In-Ga-O in the amorphous phase (In:Ga at. ratio 3:1), O atom (bonded to 3 In and 1 Ga; 2.62 Å from the defect) at an O vacancy (charge 0; the missing O was bonded to 1 In and 2 Ga; nearest metals Ga at 2.0 Å, In at 2.0 Å, Ga at 2.7 Å, Ga at 3.2 Å and In at 3.5 Å); r²SCAN (remark: not checked against measurements; a learned potential made the glass; with the core hole its sign may differ); O 1s binding energy shift without final-state effects, relative to the O average in the defect-free film: 0.14 eV; initial-state O 1s core-level binding energy shift relative to the same atom in the defect-free structure: -0.05 eV
amorphous In-Ga-Zn oxide (In:Ga:Zn = 2:1:1), Ga atom (bonded to 4 O at 1.79 to 1.88 Å), defect-free, quenched sample 5; HSE06 on r2SCAN geometries (remark: such values missed their lab check; a learned potential made the glass); C_Q(⁷¹Ga): -15.1 MHz
diamond cubic silicon (space group Fd-3m, No. 227), Ru(i), charge +1, spin 1/2, about D2d symmetry, nucleus: Si with 4 Si at 2.33 to 2.40 Å and 1 Ru at 2.44 Å, 2.44 Å from the atom with the most spin, mean of 4 alike; PBEsol on HSE06 geometries (remark: the isotropic part lacks core polarization); isotropic ²⁹Si hyperfine parameter A_iso: -6.75 MHz; A_dip(²⁹Si) (A∥ = A_iso + 2A_dip): -7.61 MHz
the aqueous half-reaction [Ru(C2H7NO)(H2O)4]³⁺ + e⁻ ⇌ [Ru(C2H7NO)(H2O)4]²⁺, ligand, in any protonation state: ethanolamine; ωB97M-V/C-PCM//B3LYP-D4 with no outer waters and a literature proton hydration energy (remark: the same calculation in ωB97M-V/SMD missed its lab check); standard-state reduction potential referenced to SHE: 1.52 V
amorphous HfO2 with 6.7 F per nm², ligand transfer F* + SiBr4 → Br* + SiFBr3, which hands Br to a top Hf atom (originally bonded to 5 F and 1 O), 1.19 nm² cell; r2SCAN+rVV10 (remark: this method missed its lab check on barriers; a higher saddle may lie on the way; one patch of a glass that a learned potential made; the barrier may be largely the molecule's release from another site; the surface is metastable, as it has a lower form); E(TS) − E(adsorbed state): 0.84 eV; ETS relative to the separated reactants: 0.05 eV; reverse activation energy from the adsorbed products: 0.94 eV; effective barrier including desorption, defined as the largest rise from any state to a later state: 0.84 eV
bare Cu(111), reaction Mo(NtBu)2(NMe2)2 → Mo(NtBu)(NMe2)2* + NtBu* (Mo(NtBu)2(NMe2)2 = bis(tert-butylimido)bis(dimethylamido)molybdenum), 1.48 nm² cell; RPBE//r2SCAN+rVV10 (remark: r2SCAN+rVV10 missed its lab check on barriers); surface reaction barrier starting from the adsorbed state: 1.47 eV; apparent activation energy relative to the separated reactants: 3.41 eV
reduced-density amorphous InGaZnO4 (ρ = 5.53 g cm⁻³), Zn atom (bonded to 4 O at 1.94 to 2.07 Å), quenched, defect-free, sample ID 6; LAK on r2SCAN geometries (remark: such values missed their lab check; a learned potential made the glass); ⁶⁷Zn quadrupolar coupling constant C_Q: -22.3 MHz
In-Ga-Zn oxide (amorphous, 3:1:1 metal atomic ratio), In atom (bonded to 6 O; 3.11 Å from the defect) at interstitial H (charge +1; as a hydroxyl; nearest metals In at 2.6 Å, In at 2.7 Å, Zn at 2.9 Å, In at 2.9 Å and In at 3.1 Å); r²SCAN (remark: not checked against measurements; a learned potential made the glass; without the cell's charged background, about 0.2 eV higher per unit of positive charge; with the core hole its sign may differ); In 1s binding energy shift without final-state effects, relative to the In average in the defect-free film: 0.38 eV; initial-state In 1s core-level binding energy shift relative to the same atom in the defect-free structure: 0.08 eV